First-principles data

h-BN, (O_N + O_N) complex, at the measured lattice, charge -1, spin 1/2, about C1 symmetry, nucleus: N with 3 B at 1.40 to 1.45 Å, 2.39 Å from the atom with the most spin; r²SCAN on HSE06 geometries (remark: the sign means little, as η is near 1); CQ(¹⁴N) -0.60 MHz
hydroxylated monoclinic ZrO2(-111), with 4.5 bridging OH per nm², C atom (in C5H5Zr; bonded to H, 2 C and Zr; one of 5 alike) of the adsorbed product of the step O-H* + (O)2Zr(C5H5)(NMe2)* → (O)3Zr(C5H5)* + HNMe2 (earlier: ZrCp(NMe2)3 binds at O-H and loses NMe2 as HNMe2, then the grafted group loses NMe2 as HNMe2 to another O-H), coverage 0.75 per nm²; PBEsol ΔSCF on r²SCAN+rVV10 geometries (remark: its lab check passed, but had no case like this; the product may have lower forms); C 1s core-level binding energy (CLBE, from the surface's pre-adsorption vacuum level, aligned to one measured peak) 289.58 eV